optB88-vdW//rev-vdW-DF2 predicts that the elementary step CH3NCH2* → CH2NCH2* + H* at the Hf/N-terminated (100) surface of HfN (remark: the same calculation in rev-vdW-DF2 missed its lab check; the program warned about an electronic state) has an activation barrier relative to the adsorbed reactant of 0.54 eV and an apparent activation energy relative to the gas-phase reactant of -1.61 eV. r2SCAN predicts that the carbon–silicon complex (C_i–Si_C) in cubic carbon in Fd-3m (q = -2) (remark: such values missed their lab check) has an initial-state C 1s core-level binding energy shift relative to the pristine crystal for an atom 1.0 Å from the defect center of -4.76 eV, an initial-state C 1s BE shift vs. pristine bulk (one atom at 1.2 Å from the defect center, lower-valued of 2 distinct environments there) of -6.78 eV, an initial-state C 1s core-level binding energy shift relative to the pristine crystal for an atom 1.2 Å from the defect center (higher value of 2 inequivalent site types at that distance) of -5.74 eV, an initial-state C 1s BE shift vs. the perfect crystal (avg. of 2 atoms, 2.1 Å from defect center) of -2.02 eV, an initial-state C 1s BE shift vs. the perfect crystal (avg. of 2 atoms, 2.2 Å from defect center) of -2.49 eV and an initial-state C 1s BE shift vs. the perfect crystal (avg. of 2 atoms, 2.4 Å from defect center) of -3.08 eV.